Computed values

With HSE06 on r2SCAN geometries, we obtain for an O atom (neighbours Ga at 1.86 Å (which has 4 O), Zn at 2.06 Å (3 O), Zn at 2.09 Å (4 O), In at 2.20 Å (4 O); 6.91 Å from the defect) at an O vacancy (charge +1; the missing O was bonded to 1 In, 1 Ga and 2 Zn; nearest metals Ga at 2.0 Å, In at 2.1 Å, Zn at 2.7 Å, Zn at 2.8 Å and In at 3.3 Å) in reduced-density amorphous InGaZnO4 (ρ = 4.75 g cm⁻³) (remark: not checked against measurements; a learned potential made the glass; this form is never the stable one in HSE06) a one-third of the trace of the ¹⁷O hyperfine tensor of -76.5 MHz, a principal ¹⁷O HFCC (smallest in magnitude) of -66.6 MHz, a principal value of A(¹⁷O) with the second-largest magnitude of -66.7 MHz and an oxygen-17 principal hyperfine parameter A of largest magnitude of -96.1 MHz.

With r²SCAN, we obtain for an O atom (neighbours Ga at 1.91 Å (which has 3 O), Zn at 2.01 Å (4 O), Zn at 2.09 Å (4 O), Zn at 2.11 Å (4 O); 3.04 Å from the defect) at an O vacancy holding one H (charge 0; as H on metal; the missing O was bonded to 1 Ga and 2 Zn; nearest metals Ga at 1.6 Å, Zn at 1.9 Å, Zn at 1.9 Å, Zn at 2.9 Å and Ga at 3.2 Å) in amorphous gallium-zinc oxide (1:5 Ga:Zn) (remark: not checked against measurements; a learned potential made the glass; it may ionize in a larger cell; this form is never the stable one in HSE06) a one-third of the trace of the ¹⁷O hyperfine tensor of -54.1 MHz, a principal ¹⁷O HFCC (smallest in magnitude) of -42.9 MHz, a principal value of A(¹⁷O) with the second-largest magnitude of -43.3 MHz and an oxygen-17 principal hyperfine parameter A of largest magnitude of -76.1 MHz.

Calculations on an O atom (neighbours In at 2.10 Å (which has 6 O), In at 2.22 Å (4 O), In at 2.32 Å (6 O), In at 2.36 Å (6 O); 2.91 Å from the defect) at an O vacancy with one H 2.4 Å away (charge 0; as H on metal; the missing O was bonded to 1 In and 2 Ga; the metals nearest to the vacant site are In at 1.8 Å, In at 2.4 Å, Ga at 2.6 Å, Zn at 3.0 Å and Ga at 3.5 Å) in amorphous oxide with a metal composition of In:Ga:Zn = 2:1:1 with r²SCAN (remark: not checked against measurements; a learned potential made the glass; this form is never the stable one in HSE06) yield a one-third of the trace of the ¹⁷O hyperfine tensor of -66.0 MHz, a principal ¹⁷O HFCC (smallest in magnitude) of -43.0 MHz, a principal value of A(¹⁷O) with the second-largest magnitude of -43.0 MHz and an oxygen-17 principal hyperfine parameter A of largest magnitude of -112 MHz.

With LAK on r2SCAN geometries, we obtain for an O atom (neighbours Ga at 2.05 Å (which has 5 O), In at 2.14 Å (5 O), In at 2.16 Å (6 O), In at 2.25 Å (4 O); 5.12 Å from the defect) at an O vacancy with one H 6.0 Å away (charge 0; as H on metal; the missing O was bonded to 1 In and 2 Ga; the metals nearest to the vacant site are In at 2.0 Å, Zn at 2.2 Å, Ga at 2.5 Å, Ga at 3.0 Å and In at 3.1 Å) in amorphous In-Ga-Zn oxide (In:Ga:Zn = 2:3:1) (remark: not checked against measurements; a learned potential made the glass; this form is never the stable one in HSE06) a one-third of the trace of the ¹⁷O hyperfine tensor of -68.7 MHz, a principal ¹⁷O HFCC (smallest in magnitude) of -57.0 MHz, a principal value of A(¹⁷O) with the second-largest magnitude of -57.2 MHz and an oxygen-17 principal hyperfine parameter A of largest magnitude of -91.9 MHz.

With HSE06 on r2SCAN geometries, we obtain for an O atom (neighbours Zn at 1.91 Å (which has 4 O), Zn at 1.92 Å (4 O), Zn at 1.94 Å (3 O); 2.69 Å from the defect) at an O vacancy with one H 3.4 Å away (charge 0; as H on metal; the missing O was bonded to 1 In, 2 Ga and 1 Zn; the metals nearest to the vacant site are In at 1.8 Å, Zn at 2.0 Å, Ga at 2.5 Å, Ga at 3.2 Å and Ga at 3.3 Å) in amorphous oxide with a metal composition of In:Ga:Zn = 1:2:1 (remark: not checked against measurements; a learned potential made the glass; this form is never the stable one in HSE06) a one-third of the trace of the ¹⁷O hyperfine tensor of -48.4 MHz, a principal ¹⁷O HFCC (smallest in magnitude) of -36.9 MHz, a principal value of A(¹⁷O) with the second-largest magnitude of -37.1 MHz and an oxygen-17 principal hyperfine parameter A of largest magnitude of -71.3 MHz.

Calculations on an O atom (neighbours Ga at 1.87 Å (which has 4 O), Zn at 2.02 Å (3 O), Zn at 2.10 Å (4 O), Ga at 2.31 Å (4 O); 2.75 Å from the defect) at an O vacancy holding one H (charge 0; as H on metal; the missing O was bonded to 2 Ga and 1 Zn; nearest metals Zn at 1.7 Å, Ga at 1.8 Å, Ga at 2.2 Å, Zn at 3.8 Å and Zn at 3.8 Å) in amorphous gallium-zinc oxide (2:1 Ga:Zn) with LAK on r2SCAN geometries (remark: not checked against measurements; a learned potential made the glass; the structure isn't a minimum in HSE06; it may ionize in a larger cell; this form is never the stable one in HSE06) yield a one-third of the trace of the ¹⁷O hyperfine tensor of -113 MHz, a principal ¹⁷O HFCC (smallest in magnitude) of -105 MHz, a principal value of A(¹⁷O) with the second-largest magnitude of -106 MHz and an oxygen-17 principal hyperfine parameter A of largest magnitude of -129 MHz.

Calculations on an O atom (neighbours Ga at 1.90 Å (which has 3 O), Ga at 1.92 Å (4 O), Ga at 1.95 Å (5 O); 6.61 Å from the defect) at an O vacancy (charge +1; the missing O was bonded to 4 Ga; nearest metals Ga at 1.8 Å, Ga at 2.0 Å, Ga at 2.2 Å, Ga at 2.4 Å and Ga at 3.0 Å) in amorphous gallium-zinc oxide (5:1 Ga:Zn) with LAK on r2SCAN geometries (remark: not checked against measurements; a learned potential made the glass; this form is never the stable one in HSE06) yield a one-third of the trace of the ¹⁷O hyperfine tensor of -95.0 MHz, a principal ¹⁷O HFCC (smallest in magnitude) of -83.0 MHz, a principal value of A(¹⁷O) with the second-largest magnitude of -83.0 MHz and an oxygen-17 principal hyperfine parameter A of largest magnitude of -118 MHz.

Calculations on an O atom (neighbours Zn at 2.00 Å (which has 4 O), Zn at 2.02 Å (4 O), In at 2.20 Å (5 O), Zn at 2.20 Å (5 O); 3.04 Å from the defect) at an O vacancy holding one H (charge 0; as H on metal; the missing O was bonded to 1 In and 3 Zn; nearest metals Zn at 1.6 Å, In at 2.1 Å, Zn at 2.1 Å, Zn at 2.1 Å and Zn at 3.1 Å) in amorphous indium-zinc oxide (1:3 In:Zn) with r²SCAN (remark: not checked against measurements; a learned potential made the glass; it may ionize in a larger cell; this form is never the stable one in HSE06) yield a one-third of the trace of the ¹⁷O hyperfine tensor of -51.0 MHz, a principal ¹⁷O HFCC (smallest in magnitude) of -39.5 MHz, a principal value of A(¹⁷O) with the second-largest magnitude of -39.8 MHz and an oxygen-17 principal hyperfine parameter A of largest magnitude of -73.8 MHz.

Calculations on an O atom (neighbours In at 2.12 Å (which has 6 O), In at 2.14 Å (3 O), Zn at 2.15 Å (4 O), In at 2.20 Å (5 O); 2.47 Å from the defect) at an O vacancy with one H 3.6 Å away (charge 0; as H on metal; the missing O was bonded to 3 In; the metals nearest to the vacant site are In at 2.0 Å, In at 2.0 Å, In at 2.7 Å, In at 3.4 Å and In at 3.5 Å) in amorphous indium-zinc oxide (2:1 In:Zn) with LAK on r2SCAN geometries (remark: not checked against measurements; a learned potential made the glass; it may ionize in a larger cell; this form is never the stable one in HSE06) yield a one-third of the trace of the ¹⁷O hyperfine tensor of -31.0 MHz, a principal ¹⁷O HFCC (smallest in magnitude) of -23.5 MHz, a principal value of A(¹⁷O) with the second-largest magnitude of -23.7 MHz and an oxygen-17 principal hyperfine parameter A of largest magnitude of -45.9 MHz.

With LAK on r2SCAN geometries, we obtain for an O atom (neighbours Ga at 1.85 Å (which has 4 O), Ga at 1.85 Å (4 O), Ga at 1.92 Å (3 O); 3.68 Å from the defect) at an O vacancy holding one H (charge 0; as H on metal; the missing O was bonded to 3 Ga; nearest metals Ga at 1.8 Å, Ga at 2.3 Å, Ga at 2.8 Å, Ga at 3.1 Å and Ga at 3.6 Å) in amorphous Ga2O3 (remark: not checked against measurements; a learned potential made the glass; this form is never the stable one in HSE06) a one-third of the trace of the ¹⁷O hyperfine tensor of -169 MHz, a principal ¹⁷O HFCC (smallest in magnitude) of -159 MHz, a principal value of A(¹⁷O) with the second-largest magnitude of -160 MHz and an oxygen-17 principal hyperfine parameter A of largest magnitude of -189 MHz.

Calculations on an O atom (neighbours Ga at 1.93 Å (which has 5 O), In at 2.11 Å (5 O), Ga at 2.15 Å (5 O); 2.47 Å from the defect) at an O vacancy with one H 4.2 Å away (charge 0; as H on metal; the missing O was bonded to 2 In and 1 Ga; the metals nearest to the vacant site are Ga at 1.9 Å, Zn at 1.9 Å, Zn at 2.3 Å, In at 3.1 Å and Ga at 3.8 Å) in amorphous oxide with a metal composition of In:Ga:Zn = 1:3:2 with r²SCAN (remark: not checked against measurements; a learned potential made the glass; this form is never the stable one in HSE06) yield a one-third of the trace of the ¹⁷O hyperfine tensor of -26.3 MHz, a principal ¹⁷O HFCC (smallest in magnitude) of -20.3 MHz, a principal value of A(¹⁷O) with the second-largest magnitude of -20.6 MHz and an oxygen-17 principal hyperfine parameter A of largest magnitude of -37.8 MHz.

Calculations on an O atom (neighbours Ga at 1.91 Å (which has 3 O), Ga at 1.92 Å (4 O), Zn at 2.03 Å (5 O), Zn at 2.07 Å (4 O); 3.08 Å from the defect) at an O vacancy holding one H (charge 0; as H on metal; the missing O was bonded to 3 Ga; nearest metals Ga at 1.7 Å, Ga at 1.9 Å, Ga at 2.3 Å, Zn at 3.4 Å and Zn at 3.7 Å) in amorphous gallium-zinc oxide (1:2 Ga:Zn) with LAK on r2SCAN geometries (remark: not checked against measurements; a learned potential made the glass; it may ionize in a larger cell; this form is never the stable one in HSE06) yield a one-third of the trace of the ¹⁷O hyperfine tensor of -94.0 MHz, a principal ¹⁷O HFCC (smallest in magnitude) of -89.0 MHz, a principal value of A(¹⁷O) with the second-largest magnitude of -89.0 MHz and an oxygen-17 principal hyperfine parameter A of largest magnitude of -105 MHz.